Calculated properties

crystal; space group; theory; formation energy [eV per atom]
YbTe; Fm-3m; r²SCAN+rVV10; -1.84